Calculated properties

Compound & Symmetry & System & expt. & Theory & Result \\
\hline
W16AgAu & C2/m & - & - & EAM (force field) & bulk modulus 266 GPa \\
Fe2S3N & C2/m & C2/m order with 0% unlike pairs & - & r²SCAN & density of states within about 0.4 eV of the Fermi level 0.242 states/eV per atom; spin polarisation near the Fermi level -65.62 %; largest spin moment on one atom 1.665 μB; energy relative to the Pm order 25.49 meV/atom \\
CdNb2O6 & C2/m & -3.6% biaxial strain in the (001) plane & - & r²SCAN & longest distance from Cd to its first shell of neighbours 2.339 Å; strain normal to the (001) plane 4.094 % \\
Rb$_{2}$AgCrI$_{6}$ & P$\bar{3}$m1 & AFM stacking of FM (0001) layers & - & HSE06 & largest spin moment on one atom 3.244 μB \\
Ba2MnO3 & P-3m1 & - & - & rMS-RPBEl & magnetic moment 0.83 μB per atom \\
MgSnSSe & P6$_{3}$mc & - & - & HSE06 & calculated band gap 1.73 eV \\
Hg2Mg2S3Te & Cm & - & - & r²SCAN & mean distance from the Mg site to its 4 nearest neighbours 2.561 Å \\
LiGe2P3 & Cm & - & - & PET-OMat-S (machine-learned potential) & bulk modulus 48 GPa \\
Cu2CdSiTe4 & Aem2 & - & - & r²SCAN & formation energy -0.15 eV per atom \\
CdAs2 & I4122 & +0.8% biaxial strain in the (100) plane & unstrained CdAs2 (I4122): electron mass = 0.2 m_e & r²SCAN & electron effective mass 0.22 electron masses \\
Hf$_{2}$CrAg & P4/mmm & - & - & PBEsol & elastic constant C13 117.0 GPa; elastic constant C33 150.7 GPa; elastic constant C44 51.36 GPa; Poisson's ratio (Hill average) 0.366; longitudinal speed of sound in a polycrystal 3.936 km/s; transverse speed of sound in a polycrystal 1.810 km/s \\
Ba$_{3}$Mn$_{2}$S$_{6}$ & I4/mmm & AFM stacking of FM (110) layers & - & PBEsol & density 4.537 g/cm³; mean distance to the nearest neighbour 2.531 Å \\
Ge9C7 & P3m1 & - & - & optB88-vdW & calculated band gap 0.00 eV \\
NbW$_{2}$Al & I4/mmm & - & - & r2SCAN+SOC & calculated band gap 0.00 eV \\
silicon(IV) oxide (SiO$_{2}$) & Ama2 & P = 4 GPa & - & PBEsol & hole mass (harmonic mean over directions) 3.911 m_e \\
RbCrTeO$_{6}$ & P312 & P = 15 GPa & - & PBEsol & lattice constant a 5.060 Å; lattice constant c 5.019 Å; density 5.387 g/cm³; mean distance to the nearest neighbour 1.924 Å; shortest distance from Te to its first shell of neighbours 1.925 Å; longest distance from Te to its first shell of neighbours 1.925 Å \\